Computed values

compound  case  method  remark  result
clean Ru(0001) surface  band of the antisymmetric deformation of CH3 bonded to three Ru (4 modes per cell) at the reacting site before the step AlMe2* → AlMe* + Me* (earlier: AlMe3 monomer dissociates at its bond to Me), 1.0 nm² cell  r2SCAN+rVV10  such values missed their lab check in r2SCAN+rVV10; one Me had left the Al atom beforehand, which the equation doesn't show; other bonds also changed, which the equation doesn't show  intensity-weighted mean harmonic frequency 1317 1/cm; ω_harm (D in place of H) 956 1/cm
gas-phase dissociative ionization e⁻ + Se(OiPr)2 → Se(OiPr) + OiPr⁺ (rearranged) + 2 e⁻  -  B2GP-PLYP-D3(BJ)//ωB97X-D3(BJ)  not checked against measurements  thermochemical threshold Eth(0 K) 8.08 eV
amorphous indium gallium zinc oxide with an atomic ratio of In:Ga:Zn = 3:1:1  In atom (bonded to 5 O; 2.39 Å from the defect) at interstitial H (charge +1; as a hydroxyl; nearest metals In at 2.4 Å, Zn at 2.6 Å, In at 2.6 Å, In at 2.9 Å and Ga at 3.0 Å)  DFT (r2SCAN)  such values missed their lab check, which had only other elements; a learned potential made the glass  ¹¹⁵In C_Q 224 MHz; quadrupolar asymmetry parameter ηQ 0.28
Ni (nickel)  indium-vacancy pair (In_Ni–V_Ni), in the lowest form on its migration path  RPBE  this method missed its lab check  algebraically smallest eigenvalue of Pij, the elastic dipole tensor (positive if the crystal expands) 2.8 eV; P2, elastic dipole tensor eigenvalue with P1 ≤ P2 ≤ P3 (positive for expansion) 6.6 eV; highest principal component of the elastic dipole tensor, P_max (positive for expansion of the host) 7.7 eV
(101)-oriented alpha-cristobalite SiO2 with 4.9 Q3 Si-OH surface sites per nm²  band of the O-H stretch of OH bonded to Hf (the highest in wavenumber of 3 such; one mode per cell) at the reacting site before the step Hf-O-H* + Hf(NMe2)4 → Hf-O-Hf(NMe2)3* + HNMe2 (earlier: HfCl4 binds at O-H and loses Cl as HCl, then H2O replaces the grafted group's Cl with OH, releasing HCl (three times)), 1.6 nm² cell  DFT (PBEsol)  not checked against measurements  out-of-plane IR intensity per cell 110 km/mol
regular O atom near the interface of Al2O3 on cation-terminated In0.5Ga0.5As(001)  0.5 Å into the amorphous Al2O3 from interface 1, the upper cation-terminated (001) face of In0.5Ga0.5As against Al2O3, total charge +1, reaction: H in a bond of the channel → H on the interface's O  DFT (r2SCAN)  one path at one site in one model; the bonds that change differ from those named; the products have a lower arrangement; only H's modes are counted; not checked against measurements  zero-point energy contribution to the forward reaction barrier for hydrogen (¹H) -0.078 eV; ΔE_ZPE‡ (forward, D) -0.055 eV; zero-point shift of the backward barrier, protium -0.169 eV; ΔE_ZPE,rev (D) -0.119 eV; ΔE_ZPE (reaction, H) 0.091 eV; ΔZPE of reaction for D 0.064 eV
elementary step MoCl5(ads) + Si(ads) → MoCl4(ads) + SiCl(ads) on Si-terminated Mo3Si(110) at a precoverage of 8.9 Si nm⁻²  1.35 nm² cell  harmonic transition-state theory on optB88-vdW//rev-vdW-DF2  the same calculation in rev-vdW-DF2 missed its lab check on clean surfaces' barriers; it may split as it lands; may be too fast, as any rise to the separated fragments isn't counted  log₁₀(k1/s⁻¹), forward step, per site with θ = 1 for each adsorbed reactant, T = 200 °C 5.8; log₁₀(k1/s⁻¹), forward step, per site with θ = 1 for each adsorbed reactant, T = 300 °C 7.1; log₁₀(k1/s⁻¹), forward step, per site with θ = 1 for each adsorbed reactant, T = 400 °C 8.0
Sb-doped layered hexagonal AlN (4.17% of cation sites, layers held flat)  stress-free, one quasi-random Al46Sb2N48 cell  DFT (r2SCAN)  not checked against measurements  total energy difference with respect to the wurtzite phase 283.9 meV per formula unit